* amorphous InGaZnO4 of low density (4.75 g/cm³), In atom (with a share of the trapped electrons; neighbours O at 2.01, 2.19 and 2.31 Å; nearest metal In at 2.72 Å; 2.7 Å from the defect) at interstitial H (charge -1; as a hydroxyl; nearest metals Zn at 2.6 Å, Zn at 2.6 Å, In at 2.7 Å, Ga at 2.8 Å and Ga at 3.1 Å): HSE06 on r²SCAN geometries (remark: such values missed their lab check, which had only other elements; a learned potential made the glass; metals trap two of the electrons, and in HSE06 such forms are almost never as stable as charge +1) ¹¹⁵In NQCC (C_Q) -518 MHz, asymmetry η$_{Q}$ of the quadrupole coupling tensor 0.46
* a-InGaZnO (In:Ga:Zn = 3:2:1), O atom (neighbours Ga at 1.83 Å (which has 4 O), In at 2.18 Å (5 O), In at 2.21 Å (5 O); 2.43 Å from the defect) at interstitial H (charge -1; as H on metal; nearest metals Ga at 1.6 Å, In at 2.5 Å, In at 2.7 Å, Ga at 3.2 Å and Ga at 3.3 Å): DFT (r2SCAN) (remark: not checked against measurements; a learned potential made the glass; usually not the lowest form at this charge; includes a lasting rearrangement of the glass; without the cell's charged background, about 0.2 eV higher per unit of positive charge; with the core hole its sign may differ) initial-state contribution to the O 1s binding energy shift from the average over O atoms in the defect-free film 0.00 eV, O 1s binding energy shift in the initial-state approximation, relative to the same atom without the defect -0.76 eV
* *RuO(OH) + *H → *RuO + *H$_{2}$O on Ru(10$\bar{1}$5): optB88-vdW//rev-vdW-DF2 (remark: the same calculation in rev-vdW-DF2 missed its lab check) activation barrier from reactants adsorbed at infinite separation 1.50 eV
* 2-atom Rh cluster on the bare, p(2×2)-reconstructed Si(100) surface with buckled dimers, most stable structure found, including reactions with the surface: rev-vdW-DF2 (remark: the same calculation in r2SCAN+rVV10 missed its lab check; an atom lies within the surface; includes the cost of raising sunken adatoms to the surface; it reacts with the surface, and a lower structure may well be missing) island binding energy per atom with respect to well-separated adatoms (> 0 if bound) 0.18 eV
* a-SiO$_{2}$ slab with 4.1 surface OH per nm², reaction O-H* + Mo(NtBu)2(NMe2)2 → O-Mo(NtBu)2(NMe2)* + HNMe2 (Mo(NtBu)2(NMe2)2 = bis(tert-butylimido)bis(dimethylamido)molybdenum), 1.45 nm² supercell, gas pressure 10 Pa: transition-state theory on optB88-vdW//r²SCAN+rVV10 (remark: r2SCAN+rVV10 missed its lab check on sticking probabilities; an upper limit; no saddle was found; one patch of a glass that a learned potential made; the slab has a lower form) log10 of the reaction probability at 250 °C 0.0
* bare W(110), (cyclopentadienyl)tris(dimethylamido)hafnium adsorbed on a full inhibitor layer of butylphosphonic acid (bound by BuPO3H2 → PC4H10O3* + ½ H2; 5.4 per nm²), 1.48 nm² cell: transition-state theory on optB88-vdW//r²SCAN+rVV10 (remark: not checked against measurements; with estimated vibrations) base-10 logarithm of the rate constant for desorption of the intact molecule in s⁻¹ at 150 °C 9.6, base-10 logarithm of the rate constant for desorption of the intact molecule in s⁻¹ at 250 °C 11.5, base-10 logarithm of the rate constant for desorption of the intact molecule in s⁻¹ at 350 °C 12.7
* monoclinic HfO$_{2}$, $\mathrm{B_{i}}$, charge +1, atom: Hf with 7 O at 2.04 to 2.19 Å and 1 B at 2.57 Å, 2.6 Å from the defect: HSE06 ΔSCF on r²SCAN geometries (remark: such values missed their lab check, which had only other elements; the frozen core may make Hf's shifts 10 to 20% too large) E$_{B}$(Hf 4f) − E$_{B}$(Hf 4f, perfect crystal) 0.43 eV
* protolytic elimination of HCl from PtCl₂(CO)₂ + HI to form PtClI(CO)₂ in the gas phase: ωB97X-D3(BJ) length of the reacting Pt–Cl bond in the first reactant 2.28 Å, MBO of the reacting Pt–Cl bond in reactant 1 0.81, Hirshfeld charge of Pt in the first reactant 0.33 e, length of the reacting H–I bond in the second reactant 1.61 Å, H-I Mayer BO (reacting bond, reactant 2) 0.99
* pair of neutral Sn and Hg atoms in vacuum, lowest electronic state found, relative to the separated-atom limit: scalar-relativistic CCSD(T) (remark: not checked against measurements) interatomic potential at 0.9 Å 530.5 eV, interatomic potential at 1 Å 339.2 eV, interatomic potential at 1.1 Å 221.5 eV, interatomic potential at 1.2 Å 145.2 eV, interatomic potential at 1.3 Å 94.30 eV, interatomic potential at 1.4 Å 61.11 eV
* bare copper(111), reaction HfCp(NMe2)3 → Hf(C5H5)(NMe2)2* + NMe2* (HfCp(NMe2)3 = (cyclopentadienyl)tris(dimethylamido)hafnium) at a full inhibitor layer of diethyl sulfide (bound by Et2S → C4H9S* + ½ H2; 2.7 per nm²), supercell area of 1.48 nm²: optB88-vdW//r²SCAN+rVV10 (remark: not checked against measurements; the inhibitors move aside, over an unknown barrier) transition-state energy relative to the separated reactants 1.71 eV, activation energy E$_{a}$ referenced to the adsorbed state 2.66 eV, transition-state destabilization by the inhibitor (positive if raised), inhibited minus uninhibited surface at their respective best sites 2.11 eV, reaction energy from the separated reactants to the adsorbed products 1.51 eV
* Mo thermal ALD on Mo(110) with MoCl$_{4}$ as the precursor and Si$_{2}$H$_{6}$ as the co-reactant, doses: 10 Pa for 2 s then 100 Pa for 10 s, with 5 s purges: a mean-field microkinetic model on rev-vdW-DF2 (worse than guessing on published processes) (remark: this model missed its lab check; some by-products' volatility is assumed; no growth of Mo, with solid MoSi2 favoured; that may be false, as this functional puts deposition too far uphill; not yet steady) net Mo growth per cycle at 100 °C 0.0061 atoms/nm²
* gas-phase dissociative ionization e⁻ + SiCl2(thf) → SiCl2 + THF⁺ + 2 e⁻, thf: tetrahydrofuran: r²SCAN-D4//ωB97X-D3(BJ) (remark: not checked against measurements) thermochemical threshold E$_{th}$(0 K) 9.74 eV